According to r2SCAN, AlAu₆Ge₂ (C2/m) has a C44 of 7.4 GPa, a C55 of 20.3 GPa, a C66 of 25.8 GPa, a C15 of -18.0 GPa, a C25 of -5.5 GPa and a C35 of -4.2 GPa. At the r2SCAN+rVV10 level, the Mössbauer hyperfine parameters of 121Sb in BiAu₂Sb (Pmmn) shows a δ(Sb) relative to InSb of -2.41 mm/s, a nuclear quadrupole coupling constant of antimony of 1.36 mm/s, an EFG V_zz (Sb) of -3.11 ×10²¹ V/m² and a Sb-site field-gradient asymmetry parameter of 0.00. According to r2SCAN, RuFeNb₆ (I4/mmm) (remark: metallic, and in good metals electrons carry most of the heat) has a Pugh ratio (K/G) of 3.03, a longitudinal wave speed c_L of 5.57 km s⁻¹, a shear wave velocity of 2.67 km s⁻¹, an average acoustic velocity of 3.00 km s⁻¹, a characteristic Debye temperature Θ of 349 K and a minimum lattice thermal conductivity of 0.93 W/(m·K). At the r2SCAN level, LuAg₂NaF₈ (I422) shows a distance between the nearest silver and fluorine atoms of 2.10 Å, a distance between the nearest lutetium and fluorine atoms of 2.24 Å and a distance between the nearest sodium and fluorine atoms of 2.40 Å.